First-principles data

1. Cs3PtGe4 [P4_2/mcm]: r²SCAN+rVV10 ΔHf -0.2 eV atom⁻¹
2. ThZrBr8 [C2]: r²SCAN+rVV10 ΔHf -1.7 eV atom⁻¹
3. Ca4Tl3F2 [I4/mmm]: r²SCAN+rVV10 ΔHf -1.8 eV atom⁻¹
4. LiSc2In [Fm-3m]: r2SCAN ΔHf -0.3 eV atom⁻¹
5. NaGeAsTe3 [P3m1]: r²SCAN+rVV10 ΔHf -0.3 eV atom⁻¹
6. Sr2MgAs2 [Cmc2_1]: r²SCAN+rVV10 ΔHf -1.3 eV atom⁻¹
7. Pb2BiBrCl6 [Immm]: r²SCAN+rVV10 ΔHf -1.2 eV atom⁻¹
8. NaPbSCl [P4/mmm]: r2SCAN ΔHf -1.3 eV atom⁻¹
9. Ca3Rh4Ge4 [I-43m]: r2SCAN ΔHf -0.8 eV atom⁻¹
10. MgInPb2 [P4/mmm]: r2SCAN ΔHf 0.0 eV atom⁻¹
11. ZrNiGe [Pnma]: r2SCAN ΔHf -0.8 eV atom⁻¹
12. Nb2BC [Cmcm]: PBE ΔHf -0.7 eV atom⁻¹
13. KLiWO4 [P63]: r2SCAN ΔHf -2.4 eV atom⁻¹
14. MgNi3B2 [P6_222]: r2SCAN ΔHf -0.4 eV atom⁻¹
15. LiBaSb [Pnma]: r²SCAN+rVV10 ΔHf -1.1 eV atom⁻¹
16. VMo2SiC [Cmcm]: r2SCAN ΔHf -0.4 eV atom⁻¹
17. TiWO2(PO4)2 [Pc]: r²SCAN+rVV10 ΔHf -2.6 eV atom⁻¹
18. CuZnTeI [Pmm2]: PBE ΔHf -0.3 eV atom⁻¹
19. BaCdPF [P4/nmm]: HSE06 ΔHf -2.0 eV atom⁻¹
20. Ge2SbSeBr2 [P-3m1]: HSE06+D3 ΔHf -0.3 eV atom⁻¹
21. ZrTi4Tc3 [P4/mmm]: r2SCAN ΔHf -0.4 eV atom⁻¹
22. CaTc2Si2 [I4/mmm]: r2SCAN ΔHf -0.5 eV atom⁻¹
23. Y4RuGa [P2_1/m]: r2SCAN ΔHf -0.4 eV atom⁻¹
24. Sc2HfSe3S [Amm2]: r²SCAN+rVV10 ΔHf -1.9 eV atom⁻¹
25. Sc4B3C [Cmcm]: r2SCAN ΔHf -0.7 eV atom⁻¹
26. AgGaTeSe [Pna2_1]: r²SCAN+rVV10 ΔHf -0.4 eV atom⁻¹
27. M-YNbO4: r²SCAN+rVV10 ΔHf -3.5 eV atom⁻¹
28. Na2PdSn2 [I4_1/amd]: r2SCAN ΔHf -0.3 eV atom⁻¹
29. KNaH2 [Fd-3m]: r²SCAN+rVV10 ΔHf -0.3 eV atom⁻¹
30. Nb4AlGeC2 [P-6m2]: r2SCAN ΔHf -0.6 eV atom⁻¹
31. Zr3AsSe3 [P3m1]: r2SCAN ΔHf -1.4 eV atom⁻¹
32. KZr3C2O2 [R-3m]: r2SCAN ΔHf -1.9 eV atom⁻¹